First-principles data

We ran RPBE on rescaled r2SCAN geometries on a self-supporting film (orientation (111), thickness 0.76 nm) of CoSi (P2_13) (asymmetric 12-layer slab, Co-terminated top cut 0.71 Å above the underlying Si layer, ordered O adlayer of 3 atoms nm⁻² on top) (remark: not checked against measurements) and found that its oxygen adsorption energy ΔE_ads per adatom (referenced to ½ O2, negative if favorable, without zero-point correction) is -2.83 eV.

When the reactant complex of the gas-phase oxidative addition IrCl(CO)2 + CH3OH → IrH(CH3O)Cl(CO)2 (singlet) is calculated with ωB97X-D3(BJ), the S − ΣS(free reactants) at 298 K, 1 bar is -163.2 J/(mol K) and the sum of Hirshfeld charges on the atoms of the first reactant is -0.22 e.

We ran rev-vdW-DF2 on the band of the O-H stretch of OH bonded to Si (2 modes per cell) at the reacting site after the step O-MoOCl3* + H → O-MoOCl2* + HCl (earlier: MoOCl4 binds at O-H and loses Cl as HCl) on Q³ α-cristobalite SiO2(101) surface (4.9 SiOH nm⁻²) (slab model with a cell area of 1.6 nm²) (remark: the product may have lower forms) and found that its mean length of the bonds involved in the stretch is 0.976 Å.

We ran DFT-HSE06 on the Pt-As pair (Pt_Si–As_Si) in diamond cubic Si (Fd-3m) (overall spin moment 1 μB when the defect charge is 0, 2 μB when it is -1) (remark: the spin is unsure; such values missed their lab check) and found that its Franck–Condon shift d_FC in charge state 0, from the geometry of charge state -1 is 0.13 eV, its Huang–Rhys factor in charge state 0, starting from the geometry of charge state -1 is 6.0, its effective phonon frequency ħΩ for charge state 0 in the 0/-1 configuration coordinate diagram is 21 meV, its Franck–Condon shift d_FC in charge state -1, from the geometry of charge state 0 is 0.12 eV, its Huang–Rhys factor in charge state -1, starting from the geometry of charge state 0 is 5.8 and its effective phonon frequency ħΩ for charge state -1 in the 0/-1 configuration coordinate diagram is 20 meV.